* one F atom replacing one O atom in amorphous In-Zn oxide (In:Zn atomic ratio 1:1): DD-PBE0 (remark: a learned potential made the glass; not checked against measurements; some sites trap no further electrons; some of its traps are shallow in r2SCAN, and may ionise in a larger cell) site-to-site variation (standard deviation) of the +1/-1 defect level 0.58 eV
* Ni (Fm-3m), atomic S adsorbate on the (111)-oriented surface, non-reconstructed (332) vicinal, 11.3 Å terraces separated by close-packed type-B steps with triangular microfacets, S at the step in 1-fold coordination with edge Ni, S–S spacing 7.3 Å along the step: PBEsol vertical distance above the unrelaxed step edge 1.56 Å, lateral offset from the unrelaxed step edge toward the lower terrace 0.88 Å, closest S-Ni contact 1.96 Å
* B4 ZnO, Ru incorporated on the Zn sublattice, charge +3, spin 1/2, about Cs symmetry, nucleus: O with 1 Ru at 1.84 Å and 3 Zn at 2.12 to 2.17 Å, 1.84 Å from the atom with the most spin, mean of 2 alike: DD-PBE0 on HSE06 geometries ¹⁷O hyperfine coupling (Axx + Ayy + Azz)/3 -2.62 MHz, b(¹⁷O) in A∥ = a + 2b -6.89 MHz, ¹⁷O quadrupole coupling constant 6.46 MHz, Voronoi spin population of the atom 0.014 electrons
* 4H-SiC (P6_3mc), Mg–vacancy defect pair (Mg_Si–Vac_C), 4H polytype, charge +1, spin 1/2, on the hexagonal site of Si and the quasi-cubic site of C, about C1 symmetry, nucleus: C with 4 Si at 1.88 to 1.89 Å, 2.91 Å from the atom with the most spin, the 2nd highest in isotropic coupling's size of 3 such: r2SCAN on HSE06 geometries (remark: in a test radical the isotropic part was over 25% off the all-electron value) ¹³C isotropic hyperfine parameter a_iso 14.2 MHz, dipolar ¹³C hyperfine coupling constant T (A∥ = a_iso + 2T) 5.21 MHz
* IrF5 on Al/Ir-terminated IrAl(110): detailed balance with unit sticking on optB88-vdW//rev-vdW-DF2 (remark: the same calculation in rev-vdW-DF2 missed its lab check on binding energies; some starts fell apart, so it may be short-lived) log₁₀ of the desorption rate coefficient in s⁻¹ at 200 °C -47.4, log₁₀ of the desorption rate coefficient in s⁻¹ at 300 °C -35.8, log₁₀ of the desorption rate coefficient in s⁻¹ at 400 °C -27.7
* beta-Si3N4, Mg–P defect pair (Mg_Si–P_Si), charge -1, atom: N with 1 P at 1.57 Å, 1 Si at 1.70 Å and 1 Mg at 1.98 Å, 1.6 Å from the defect: r2SCAN ΔSCF (remark: such values missed their lab check) N 1s core-level shift relative to the same site in the perfect crystal -0.93 eV, N 1s core-level binding energy shift relative to the average over N sites in the perfect crystal -0.82 eV, initial-state contribution to the N 1s core-level shift relative to the same site in the perfect crystal -0.98 eV, final-state relaxation contribution to the N 1s BE shift from the perfect-lattice value at the same site 0.05 eV
* otherwise clean 2×1 surface of fully strained Si0.5Ge0.5(001) on Si, in-plane strain −2.0%, reaction BCl2* → BCl* + Cl* (decomposition of an adsorbed fragment; the group's Cl moves to a surface Si atom that is two bonds from its site, and its B atom bonds to a surface Ge atom that is two bonds from its site) at the two atoms of one dimer (Si-BCl2 and Si-Cl), lateral cell area of 2.36 nm²: RPBE//r2SCAN+rVV10 (remark: r2SCAN+rVV10 missed its lab check on barriers; a state with two lone dangling bonds may have a lower, spin-polarized form; one random arrangement of the alloy) E_act, measured from the start of the reaction coordinate 0.75 eV, activation energy of the reverse reaction 0.41 eV
* a-SiO2 between two Mo(110) contacts (1.8 extra O/nm²), mean line of the regular O atoms 3 to 5.5 Å from the metal in the amorphous SiO2 in a stack: PBEsol ΔSCF on r2SCAN geometries (remark: one small model of the interface; the stack has a lower, rebuilt form; the oxide's binding energies are probably too high) XPS binding energy of O 1s with respect to the Fermi level, calibrated to a single experimental line 532.40 eV
* amorphous Al2O3 with 7.2 OH/nm², reaction AlMe3 → AlMe2* + Me* (AlMe3 = trimethylaluminium) at a full inhibitor layer of (dimethylamino)trimethylsilane (bound by SiMe3(NMe2) + H* → SiC3H9* + C2H7N; 2.7 per nm²), less one molecule per cell,, lateral cell area 1.11 nm², under 10 Pa of gas: transition-state theory on HSE06-D3(BJ)//r2SCAN+rVV10 (remark: not checked against measurements; from a constrained structure, not a true saddle; one patch of a glass that a learned potential made; the product can fall back, so it assumes a further step that takes 1 s; the slab has a lower form; with estimated vibrations) log10(r_net / s⁻¹) per site at 150 °C, competing reactions neglected -24.1, log10(r_net / s⁻¹) per site at 250 °C, competing reactions neglected -19.6, log10(r_net / s⁻¹) per site at 350 °C, competing reactions neglected -16.9
* amorphous multicomponent oxide with In, Ga and Zn cations in a mole ratio of 1:3:2, O atom (neighbours Ga at 1.86 Å (which has 4 O), Ga at 1.94 Å (4 O), Zn at 2.17 Å (5 O), In at 2.20 Å (5 O)), defect-free, melt-quenched sample 2, broadened by 1 eV, energy scale aligned to the experimental peak of ZnO: r2SCAN with half a core hole (remark: not checked against measurements; a learned potential made the glass) peak absorption cross section at the oxygen K edge (1st peak out of 2) 1.02 Mb, O K-edge XANES peak height (absolute cross section, 2nd of 2 peaks) 1.37 Mb
* Ta(CH3OH)(CH3O)2N adsorbed on N-terminated ε-TaN(10-11): r2SCAN+rVV10//rev-vdW-DF2 (remark: the same calculation in rev-vdW-DF2 missed its lab check) formation energy with Ta(s), CH4(g), H2O(g), NH3(g) and H2(g) as reference species -2.75 eV
* a free-standing (001) film of 8 cation layers cut from non-polar orthorhombic (Pbcn) Hf0.5Zr0.5O2, indexed on a 5.0 × 5.7 × 5.2 Å cell, Hf and Zr in alternate planes, bare: HSE06 on r2SCAN+rVV10 geometries (remark: not checked against measurements; the k-mesh can miss a band edge) electron affinity E_vac − EC (bulk EC, avg. of both faces) 2.01 eV
* a-In-Ga-O (cation ratio In:Ga = 3:1), nearest metal to an H on metal at an O vacancy holding one H (charge +1): HSE06 on r2SCAN geometries (remark: such values missed their lab check, which had only other elements; a learned potential made the glass; some sites include a lasting rearrangement of the glass) absolute value of C_Q(¹¹⁵In), averaged over 5 In-occupied sites 276 MHz, minimum magnitude of the ¹¹⁵In quadrupolar coupling constant C_Q over 5 In sites 127 MHz, unsigned quadrupolar coupling C_Q of the ¹¹⁵In nucleus, greatest value among 5 sites where the species is In 536 MHz, site-to-site variation in the absolute ¹¹⁵In quadrupole coupling constant C_Q (1σ, 5 indium sites) 154 MHz
* gaseous RuI2(CO)4, name: tetracarbonyldiiodoruthenium: ωB97X-D3(BJ) Hirshfeld charge of the ruthenium atom 0.25 e, net charge on each I atom from Hirshfeld population analysis -0.22 e, lowest Hirshfeld charge on any carbonyl ligand 0.03 e, most positive Hirshfeld charge on a single CO ligand 0.06 e
* wurtzite AlN (P6_3mc), C incorporated on the Al sublattice, charge 0, spin 1/2, about Cs symmetry, nucleus: Al with 4 N at 1.87 to 1.94 Å, 2.76 Å from the atom with the most spin, mean of 2 alike: PBEsol on HSE06 geometries (remark: the sign means little, as η is near 1) ²⁷Al nuclear quadrupole coupling constant (NQCC) -3.96 MHz
* non-crystalline silicon oxycarbide containing 9 atom % C but no H (simulation cell Si42C10O64), reaction Si-O + NH3 → Si-NH2 + H-O of one molecule with one Si-O bond, bond with min. ETS among those tested: r2SCAN on r2SCAN+rVV10 geometries (remark: barely checked against measurements; the glass is a bond-switching model; probably about 0.2 eV too low, to judge by coupled cluster on molecules; includes the molecule's move from another atom, where it may react more easily) ΔE‡ relative to the molecule's lowest minimum beside the bond 0.75 eV